Simulation summary

HNMe2 adsorbed on amorphous SiO2 with 4.1 OH per nm², coverage 0.69 per nm², reacted: C2H8N (with H from the surface, unbound) by rev-vdW-DF2//r2SCAN+rVV10 (remark: the same calculation in r2SCAN+rVV10 missed its lab check; one small patch, and a learned potential made the glass; the surface is metastable, as it has a lower form; other products may be lower) => reactive adsorption energy from the gas (negative if exothermic) -1.09 eV